Calculated properties

| Compound | Symmetry | Theory | Result | experimental value |
|---|---|---|---|---|
| GaScLu₂O₆ | P2₁/c | DFT (r2SCAN) | energy of formation -3.39 eV per atom | - |
| Ru₂Ni₂La₂PbSrO₁₂ | P1 | DFT (r2SCAN) | calculated band gap 0.97 eV | - |
| Ni₆La₆P₁₇ | I4̄3m | DFT (r2SCAN) | volume 18.3 Å³ per atom | - |
| WB₂S₄ | P6₃/mmc | r2SCAN+rVV10 | shear modulus 38 GPa; Young's modulus 93 GPa | - |
| Si2B3O7N | R32 | DFT (r2SCAN) | volume 11.4 Å³ per atom | - |
| Sc₃BN | R3̄m | DFT (PBEsol) | bulk modulus 110 GPa | - |
| InN | Pa-3 | DFT (r2SCAN) | energy of formation 0.14 eV per atom | InN (P63mc): formation enthalpy -4.2 kcal/mol (298 K) |
| MoLiO₃ | R3c | r2SCAN+rVV10, from the Fermi surface | mean plasma frequency 4.58 eV | - |